Simulation summary

compound; space group; system; functional; remark; surface energy σ [J/m²]
V3Mn4C5; P-3m1; (10-10) surface; r2SCAN; -; 1.89
zirconium osmium beryllium silicide (Zr₃Os₃BeSi₂); P-62m; (20-21) face; r2SCAN; -; 2.72
manganese chromium sulfide (Mn₂CrS₃); Ibam; (100) face; r2SCAN; may be polar; 0.74
nickel niobium oxide (Ni₄Nb₂O₉); Pbcn; (102) face; r²SCAN+U; -; 1.39
hafnium osmium boride (HfOs₃B); Pm-3m; (310) face; PBEsol; -; 3.34
As2Te3; Ia-3; (110) surface; r²SCAN+D4; perhaps lowered by a distortion; 0.32
(113)-oriented SnAlCo₂Fe₂NbZr surface; P-4m2; -; r²SCAN+rVV10; -; 2.31
lanthanum molybdenum nitride (LaMoN₃); Ama2; (001) face; r2SCAN; -; 0.80
barium mercury tin telluride (BaHgSnTe₄); I222; (121) face; r²SCAN+rVV10; -; 0.37
Mg19SbC2ON7S2; P63/mmc; (0001) surface; r2SCAN; may be polar; 1.14
(100)-oriented LiGeTe₂ surface; P2/m; -; r²SCAN+rVV10; -; 0.25
LiTh3SbO5; P4/nmm; (102) surface; r2SCAN; -; 1.10
nickel cobalt telluride (NiCo₃Te₈); P-3m1; (0001) face, non-spin-polarized; r2SCAN; -; 0.15
KNaMo2O6; P4/mmm; (113) surface; r2SCAN; -; 1.27
Zn3Fe2SiS8; P21; (30-1) surface; r2SCAN; -; 0.49
protactinium osmium boride (PaOs₃B); P6₃/mmc; (10-12) face; r2SCAN; -; 2.51
La2Mn3Ni4Ga3; P6/mmm; (10-10) surface; r2SCAN; -; 1.26
(101)-oriented Sn₂AlIr₃Ta₃Li surface; Imm2; -; r2SCAN; may be polar; 2.08
strontium beryllium silicide (Sr₄Be₃Si₂₀); Pm-3n; (111) face; r2SCAN; -; 0.95
(1-10)-oriented TiMnCa₂Sr₂Ge₂O₁₂ surface; P1; -; r2SCAN; -; 1.31
Zr4PtSi4; Amm2; (013) surface; r2SCAN; -; 2.01
lithium zinc scandium sulfide (LiZn₂ScS₄); P3m1; (10-12) face; r²SCAN+rVV10; -; 0.79
zirconium molybdenum nitride (ZrMo₃N); P4/mmm; (110) face; r2SCAN; -; 2.29
(010)-oriented Mo₂AgAsS₃ surface; Pm; -; r²SCAN+rVV10; -; 1.31
lanthanum hafnium oxide (La₂HfO₅); Cmc2₁; (001) face; r2SCAN; perhaps lowered by a distortion; 0.98
Mn3Pd4In; Pmma; (012) surface; r2SCAN; -; 1.41
(101)-oriented alpha-tellurium dioxide surface; P4₁2₁2; -; r2SCAN; -; 0.36
(22-1)-oriented diopside-type MgCaGe₂O₆ surface; -; -; r2SCAN; -; 1.07
(110)-oriented cobalt bromide surface; Pna2₁; -; r2SCAN; -; 0.30
Ti-Cu-Zn compound Ti₂CuZn₃; P6₃/mmc; (10-13) face; r2SCAN; -; 1.85
HfZn3; I4/mmm; (211) surface; r2SCAN; perhaps lowered by a distortion; 1.69
CdSbAs; I212121; (211) surface; r²SCAN+rVV10; -; 0.60